[revTPSS] O₉Pb₃SnTi₂ (Pmm2, #25): calculated band gap Eg = 1.93 eV
[DFT-PBEsol] SrCaTi2O6 (I-42m), -1.6% biaxial strain in the (001) plane: elastic strain energy = 6.245 meV atom⁻¹, average in-plane stress (tensile positive) = -5.333 GPa
[DFT-PBEsol] L10 NiPd (P4/mmm), +3.6% shear strain between [100] and [001]: magnetization M = 0.51 μB per atom
[GW (G0W0@LDA)] InN₂Sc (P3m1, #156): calculated Eg^dir = 2.308 eV
[DFT-PBE] N₂OSi₂ (Cmc2₁, #36), (010) plane strained biaxially by -3%: average in-plane stress (tensile positive) = -9.673 GPa
[DFT-PBEsol] GeSi3O8 (Cmmm), +1.5% biaxial strain in the (001) plane: calculated band gap Eg = 3.68 eV
[HSE03] AlAs₂Ga (F4̄3m, #216): calculated band gap Eg = 1.56 eV
[DFT-r2SCAN] Fe2OF3 (Pmn21) (remark: not the ground state; doubtful: it includes the strain energy of another functional's geometry): ΔE relative to Amm2 = -5.37 meV atom⁻¹
[AM05] TiTaRu2 (P4/mmm), +1% biaxial strain in the (110) plane: average volume per atom = 14.8 Å3/atom
[WC] CNb₂Sb (P6₃/mmc, #194), in the unit cell of Nb₂CAs: mean density of states in a window of roughly ±0.2 eV centred on EF = 0.367 states/eV per atom
[DFT (LDA)] PtSe₂Te₄Ti₂ (P3m1, #156): mean density of states in a window of roughly ±0.2 eV centred on EF = 0.510 states/eV per atom
[PBEsol+D3(BJ)] Cd2AsF (P-6m2): mean density of states in a window of roughly ±0.2 eV centred on EF = 0.131 states/eV per atom